First-principles data

When MnO6VW [P-1] is calculated with r²SCAN+U, the shear modulus is 64.0 GPa, the Young's modulus is 164 GPa, the Poisson ratio is 0.28, the density is 6.33 g/cm³, the hydrostatic bulk modulus is 115 GPa and the universal anisotropy index is 0.58.